r2SCAN+U predicts that Ba2CrNbO6 (P63/mmc) has a highest zone-centre line's slope with pressure of 6.85 cm⁻¹ per GPa, a highest zone-centre line's Grüneisen parameter of 1.27, a highest Raman-active line's slope with pressure of 5.67 cm⁻¹ per GPa, a least Grüneisen parameter of a zone-centre line above 50 cm⁻¹ of 0.42, a bulk modulus under hydrostatic pressure of 149 GPa and a highest vibration at Γ, without the longitudinal shift of 805 cm⁻¹. r²SCAN predicts that inverse trirutile Cr<sub>2</sub>TeO<sub>6</sub> has a highest zone-centre line's slope with pressure of 5.26 cm⁻¹ per GPa, a highest zone-centre line's Grüneisen parameter of 1.50, a highest Raman-active line's slope with pressure of 5.26 cm⁻¹ per GPa, a least Grüneisen parameter of a zone-centre line above 50 cm⁻¹ of -5.30, a bulk modulus under hydrostatic pressure of 222 GPa and a highest vibration at Γ, without the longitudinal shift of 779 cm⁻¹. r²SCAN gives orthorhombic AuSi (Cmcm, #63) a highest zone-centre line's slope with pressure of 5.48 cm⁻¹ per GPa, a highest zone-centre line's Grüneisen parameter of 1.08, a highest Raman-active line's slope with pressure of 5.48 cm⁻¹ per GPa, a least Grüneisen parameter of a zone-centre line above 50 cm⁻¹ of 0.55, a bulk modulus under hydrostatic pressure of 92 GPa and a highest vibration at Γ, without the longitudinal shift of 470 cm⁻¹. r²SCAN predicts that BaPt5Ge2 (Pnma) has a highest zone-centre line's slope with pressure of 1.99 cm⁻¹ per GPa, a highest zone-centre line's Grüneisen parameter of 0.84, a highest Raman-active line's slope with pressure of 1.98 cm⁻¹ per GPa, a bulk modulus under hydrostatic pressure of 112 GPa, a highest vibration at Γ, without the longitudinal shift of 267 cm⁻¹ and a rise of the highest Raman-active line for 1% of linear compression of 6.67 cm⁻¹.